DFT results

According to DFT-r2SCAN, Cu1 Sr1 (P6_3/mmc) has a r2SCAN resistivity of a square wire of width 8 nm at room temperature, including any spin-orbit correction of 26.0 μΩ·cm, a Drude relaxation time at room temperature (r2SCAN, with any spin-orbit correction) of 26.4 fs, a r2SCAN Ziman electron-phonon resistivity at 77 K, SOC-corrected where applicable of 2.35 μΩ·cm, a r²SCAN intraband plasma frequency with spin-orbit coupling correction, if any of 3.95 eV, a temperature coefficient of the phonon-limited resistivity at room temperature (r2SCAN, with any spin-orbit correction) of 0.347 % per K and an electrical resistivity anisotropy ratio (max/min) of 1.05.

According to DFT-r2SCAN, Th2N2Te (I4/mmm) has a largest principal value of the r2SCAN BTE lattice thermal conductivity tensor at room temperature of 14.49 W/m-K.

At the DFT-r2SCAN level, As3 K1 Si3 (Pbam) shows a κ_lat along the a axis at room temperature from the phonon Boltzmann equation in r2SCAN of 1.29 W/m-K, a κph(300 K) parallel to b from the Peierls–Boltzmann equation at the r²SCAN level of 0.54 W/m-K, a lattice contribution to the c-axis thermal conductivity at room temperature from Boltzmann transport theory at the r2SCAN level of 6.01 W/m-K, a r2SCAN BTE mean free path Λ50 at 50% thermal conductivity accumulation at room temperature of 16.5 nm, an average lattice thermal conductivity κL at room temperature without isotope scattering (Boltzmann transport equation, r2SCAN) of 2.65 W/m-K and a τ_4ph⁻¹/τ_tot⁻¹ for heat-carrying modes (r2SCAN-BTE, T = 300 K) of 10.4 %.

According to r2SCAN+U, Fe2V4O13 (iron tetrapolyvanadate) (P2_1/c) has a calculated smallest valence-to-conduction band separation at the same k-point of 2.63 eV.

At the DFT-r2SCAN level, alpha-caesium chloride shows a net magnetic moment μ of 0.00 Bohr magnetons per atom.

According to Boltzmann equation in r2SCAN, Bi2MgO6 (P42/mnm) has an off-diagonal share of the lattice thermal conductivity at room temperature from r2SCAN Boltzmann transport of 1.82 %, a κph anisotropy ratio (max/min, 300 K, r2SCAN-BTE) of 1.05, a 300 K lattice thermal conductivity (LTC) in the lowest-κ direction from r2SCAN Boltzmann transport calculations of 13.27 W/m-K, a r2SCAN BTE mode-averaged phonon linewidth normalized by frequency at room temperature of 1.22 %, a Tr(κL)/3 at room temperature from DFT (r2SCAN) and the Boltzmann transport equation of 13.48 W/m-K and a direction-averaged κL (r2SCAN, 300 K, 50 nm grains) of 5.8 W/m-K.

According to r2SCAN+rVV10, As1 Co2 Te2 (P6_3/mmc) has a majority-minus-minority spin polarisation of the current of 0.00 %, an rms Fermi velocity of 4.54 10⁵ m/s, a ħω_p (minimum over directions) of 2.35 eV, a ρ × λ of 17.1 10⁻¹⁶ Ω m², a best-axis ρλ product of 13.4 10⁻¹⁶ Ω m² and a (ρλ)_max (worst axis) of 39.2 10⁻¹⁶ Ω m².

According to HSE06 with spin-orbit coupling, SrO (Pm-3m) has a signed inversion gap at the HSE06 level (positive if normal, negative if inverted) of 4.36 eV, a HSE06+SOC band gap of 4.33 eV and a topological gap (HSE06) of 0.00 eV.